Calculated properties

crystal; system; theory; ³⁵Cl nuclear quadrupole coupling constant e²qQ/h [MHz]; Voronoi spin population of the atom [electrons]
corundum (alumina); Cl–N complex (Cl_O–N_O), charge +1, spin 1/2, about C1 symmetry, nucleus: Cl with 4 Al at 2.15 to 2.32 Å, part of the defect, 2.61 Å from the atom with the most spin; DD-PBE0 on HSE06 geometries; 13.8; 0.051